{"compound": "MgO", "system": "Ni_i defect, charge state q = 0", "method": "PBEsol (partly with r²SCAN force constants) + T-matrix and Boltzmann transport", "remark": "the same calculation in r2SCAN missed its lab check; rough, as an atom is too loosely held to be harmonic", "lattice thermal conductivity at 300 K (1e17 defects/cm³) [W/(m K)]": 54.2, "lattice thermal conductivity at 300 K (1e18 defects/cm³) [W/(m K)]": 53.5, "lattice thermal conductivity at 300 K (1e19 defects/cm³) [W/(m K)]": 48.7, "lattice thermal conductivity at 300 K (1e20 defects/cm³) [W/(m K)]": 29.5, "lattice thermal conductivity at 300 K (1e21 defects/cm³) [W/(m K)]": 8.00}
{"compound": "4H-SiC", "system": "H_i defect, 4H, q = +1, n_def = 1×10²⁰ cm⁻³, without phonon-carrier scattering, isotropic average", "method": "PBEsol (partly with r²SCAN force constants) + T-matrix and Boltzmann transport", "remark": "the same calculation in r2SCAN missed its lab check on dopants that give free carriers; the defect's scattering is probably a little low; rough, as an atom is too loosely held to be harmonic; rough, as it relaxed to another structure than r2SCAN's; that move may be an artifact of one k-point; rough, as its distortion may be an artifact of one k-point", "lattice thermal conductivity at 300 K (free paths limited by boundaries to 20 nm) [W/(m K)]": 26.8, "lattice thermal conductivity at 300 K (free paths limited by boundaries to 100 nm) [W/(m K)]": 64.3, "lattice thermal conductivity at 300 K (free paths limited by boundaries to 1000 nm) [W/(m K)]": 143}
{"compound": "Ge", "system": "B_i defect, defect charge +1, concentration 1e20 cm⁻³, carrier-phonon scattering not included", "method": "PBEsol (partly with r²SCAN force constants) + T-matrix and Boltzmann transport", "remark": "the same calculation in r2SCAN missed its lab check on dopants that give free carriers; from a small supercell, whose images affect the defect strongly; the host's gap nearly or wholly closes in this functional; the force constants are rough", "lattice thermal conductivity at 300 K (with only the defect's force-constant change, as if it had no mass) [W/(m K)]": 35.4}
{"compound": "bixbyite In2O3", "system": "Al_i defect, defect charge +3, carrier-phonon scattering not included", "method": "r²SCAN + T-matrix and Boltzmann transport", "remark": "this method missed its lab check on dopants that give free carriers; the defect's scattering is probably a little low; rough, as it's largely extrapolated to long waves", "lattice thermal conductivity at 300 K (1e21 defects/cm³) [W/(m K)]": 4.44}
{"compound": "cubic C", "space_group": "Fd-3m", "system": "La_C defect, defect charge +1, carrier-phonon scattering not included", "method": "PBEsol (partly with r²SCAN force constants) + T-matrix and Boltzmann transport", "remark": "the same calculation in r2SCAN missed its lab check on dopants that give free carriers; rough, as it's largely extrapolated to long waves; from a small supercell, whose images affect the defect strongly", "lattice thermal conductivity at 300 K (1e21 defects/cm³) [W/(m K)]": 88.4}
{"compound": "wurtzite AlN", "space_group": "P63mc", "system": "interstitial H, charge +1, no free-carrier scattering, 1e20 defects/cm³", "method": "r²SCAN + T-matrix and Boltzmann transport", "remark": "this method missed its lab check on dopants that give free carriers; the defect's scattering is probably a little low; rough, as an atom is too loosely held to be harmonic", "lattice thermal conductivity at 300 K (perpendicular to c) [W/(m K)]": 144, "lattice thermal conductivity at 300 K (along c) [W/(m K)]": 120}
{"compound": "rhombohedral ZnInGaO4", "space_group": "R3m", "system": "Fe_In defect, orientationally averaged, ordered configuration, +2 charge state with 3 unpaired electrons, without scattering by free carriers", "method": "PBEsol (partly with r²SCAN force constants) + T-matrix and Boltzmann transport", "remark": "the same calculation in r2SCAN missed its lab check on dopants that give free carriers; the defect's scattering is probably a little low; leaves out scattering by the defect's spin or reorientation; the change in the bonds probably reaches beyond the atoms calculated; the real, disordered material conducts heat much less well", "lattice thermal conductivity at 300 K (1e17 defects/cm³) [W/(m K)]": 23.2, "lattice thermal conductivity at 300 K (1e18 defects/cm³) [W/(m K)]": 23.1, "lattice thermal conductivity at 300 K (1e19 defects/cm³) [W/(m K)]": 22.4, "lattice thermal conductivity at 300 K (1e20 defects/cm³) [W/(m K)]": 18.3, "lattice thermal conductivity at 300 K (1e21 defects/cm³) [W/(m K)]": 10.1}
{"compound": "Si", "system": "K_i defect, defect charge +1, concentration 1e20 cm⁻³, carrier-phonon scattering not included", "method": "PBEsol (partly with r²SCAN force constants) + T-matrix and Boltzmann transport", "remark": "the same calculation in r2SCAN missed its lab check on dopants that give free carriers", "lattice thermal conductivity at 300 K (with only the defect's force-constant change, as if it had no mass) [W/(m K)]": 90.9}
{"compound": "alpha-Al2O3", "space_group": "R-3c", "system": "Na_Al defect, defect charge -2, conc. 1E20 cm-3, w/o free-carrier scattering, directional avg.", "method": "PBEsol (partly with r²SCAN force constants) + T-matrix and Boltzmann transport", "remark": "the same calculation in r2SCAN missed its lab check on dopants that give free carriers; the defect's scattering is probably a little low", "lattice thermal conductivity at 300 K (with only the defect's force-constant change) [W/(m K)]": 31.0}
{"compound": "ZnO", "system": "Bi_Zn defect, defect charge +1, concentration 1e20 cm⁻³, carrier-phonon scattering not included", "method": "HSE06 (partly with r²SCAN force constants) + T-matrix and Boltzmann transport", "remark": "the same calculation in r2SCAN missed its lab check on dopants that give free carriers; the defect's scattering is probably a little low", "lattice thermal conductivity at 300 K (perpendicular to c) [W/(m K)]": 24.0, "lattice thermal conductivity at 300 K (along c) [W/(m K)]": 25.9}
{"compound": "BN", "space_group": "F-43m", "system": "S on N's site, charge +1, no free-carrier scattering, 1e20 defects/cm³", "method": "HSE06 (partly with r²SCAN force constants) + T-matrix and Boltzmann transport", "remark": "the same calculation in r2SCAN missed its lab check on dopants that give free carriers; the defect's scattering is probably a little low", "lattice thermal conductivity at 300 K (with only the defect's force-constant change) [W/(m K)]": 766}
{"compound": "monoclinic HfO2", "system": "W_Hf defect, defect charge +2, conc. 1E20 cm-3, w/o free-carrier scattering, directional avg.", "method": "r²SCAN + T-matrix and Boltzmann transport", "remark": "this method missed its lab check on dopants that give free carriers; the defect's scattering is probably a little low; the change in the bonds probably reaches beyond the atoms calculated; the host's anharmonic force constants fit less well than usual", "lattice thermal conductivity at 300 K (with only the defect's force-constant change) [W/(m K)]": 12.0}
{"compound": "beta-Ga2O3", "space_group": "C2/m", "system": "Nb on Ga's site, octahedral Ga site, charge +2, no free-carrier scattering, 1e20 defects/cm³, axes b < c < a", "method": "PBEsol (partly with r²SCAN force constants) + T-matrix and Boltzmann transport", "remark": "the same calculation in r2SCAN missed its lab check on dopants that give free carriers; the defect's scattering is probably a little low", "lattice thermal conductivity at 300 K (along a) [W/(m K)]": 10.6, "lattice thermal conductivity at 300 K (along b) [W/(m K)]": 16.8, "lattice thermal conductivity at 300 K (perpendicular to a and b) [W/(m K)]": 13.6}
{"compound": "cubic BAs", "system": "P_B defect, neutral charge state, defect density 1×10²⁰ cm⁻³", "method": "PBEsol (partly with r²SCAN force constants) + T-matrix and Boltzmann transport", "remark": "the same calculation in r2SCAN missed its lab check; rough, as its electronic state depends on the k-points; the force constants are rough", "lattice thermal conductivity at 300 K (with only the defect's mass change) [W/(m K)]": 696, "lattice thermal conductivity at 300 K (with only the defect's force-constant change) [W/(m K)]": 105}
{"compound": "wurtzite GaN", "space_group": "P63mc", "system": "Bi on Ga's site, neutral, 1e20 defects/cm³, averaged over directions", "method": "r²SCAN + T-matrix and Boltzmann transport", "remark": "this method missed its lab check", "lattice thermal conductivity at 300 K (free paths limited by boundaries to 20 nm) [W/(m K)]": 16.1, "lattice thermal conductivity at 300 K (free paths limited by boundaries to 100 nm) [W/(m K)]": 33.4, "lattice thermal conductivity at 300 K (free paths limited by boundaries to 1000 nm) [W/(m K)]": 52.3}
{"compound": "zinc-blende Ge0.5Si0.5", "system": "Pt_Si defect, ordered structure, neutral charge state, defect concentration 1×10²⁰ cm⁻³", "method": "PBEsol (partly with r²SCAN force constants) + T-matrix and Boltzmann transport", "remark": "the same calculation in r2SCAN missed its lab check; may not be converged in the phonon mesh; rough, as its electronic state depends on the k-points; the real, disordered material conducts heat much less well; rough, as an atom is too loosely held to be harmonic; the force constants are rough", "lattice thermal conductivity at 300 K (with only the defect's mass change) [W/(m K)]": 39.7, "lattice thermal conductivity at 300 K (with only the defect's force-constant change) [W/(m K)]": 23.6}
{"compound": "zinc-blende GaP", "space_group": "F-43m", "system": "C on Ga's site, charge -1, C relaxed off the site, no free-carrier scattering, 1e20 defects/cm³", "method": "HSE06 (partly with r²SCAN force constants) + T-matrix and Boltzmann transport", "remark": "the same calculation in r2SCAN missed its lab check on dopants that give free carriers; the defect's scattering is probably a little low; from a small supercell, whose images affect the defect strongly", "lattice thermal conductivity at 300 K (free paths limited by boundaries to 20 nm) [W/(m K)]": 6.05, "lattice thermal conductivity at 300 K (free paths limited by boundaries to 100 nm) [W/(m K)]": 12.3, "lattice thermal conductivity at 300 K (free paths limited by boundaries to 1000 nm) [W/(m K)]": 23.9}
{"compound": "cubic BP", "system": "W_B defect, defect charge -1, carrier-phonon scattering not included", "method": "r²SCAN + T-matrix and Boltzmann transport", "remark": "this method missed its lab check on dopants that give free carriers", "lattice thermal conductivity at 300 K (1e17 defects/cm³) [W/(m K)]": 464, "lattice thermal conductivity at 300 K (1e18 defects/cm³) [W/(m K)]": 420, "lattice thermal conductivity at 300 K (1e19 defects/cm³) [W/(m K)]": 287, "lattice thermal conductivity at 300 K (1e20 defects/cm³) [W/(m K)]": 110}
{"compound": "AlSb", "system": "In_Al defect, neutral charge state, defect density 1×10²⁰ cm⁻³", "method": "PBEsol (partly with r²SCAN force constants) + T-matrix and Boltzmann transport", "remark": "the same calculation in r2SCAN missed its lab check", "lattice thermal conductivity at 300 K (with only the defect's mass change) [W/(m K)]": 26.7, "lattice thermal conductivity at 300 K (with only the defect's force-constant change) [W/(m K)]": 36.9}
{"compound": "β-Si3N4", "system": "H_N defect, threefold-axis N site (2c), charge state 0, off-site H configuration, isotropic average", "method": "HSE06 (partly with r²SCAN force constants) + T-matrix and Boltzmann transport", "remark": "the same calculation in r2SCAN missed its lab check; rough, as it's largely extrapolated to long waves; this method makes the pure crystal's conductivity far too high; rough, as an atom is too loosely held to be harmonic", "lattice thermal conductivity at 300 K (1e21 defects/cm³) [W/(m K)]": 25.8}
{"compound": "GaAs", "system": "W_Ga defect, charge state +1, 2 unpaired electrons, free-carrier scattering neglected", "method": "r²SCAN + T-matrix and Boltzmann transport", "remark": "this method missed its lab check on dopants that give free carriers; the defect's scattering is probably a little low; leaves out scattering by the defect's spin or reorientation", "lattice thermal conductivity at 300 K (1e17 defects/cm³) [W/(m K)]": 42.5, "lattice thermal conductivity at 300 K (1e18 defects/cm³) [W/(m K)]": 42.2, "lattice thermal conductivity at 300 K (1e19 defects/cm³) [W/(m K)]": 39.1, "lattice thermal conductivity at 300 K (1e20 defects/cm³) [W/(m K)]": 26.0, "lattice thermal conductivity at 300 K (1e21 defects/cm³) [W/(m K)]": 10.3}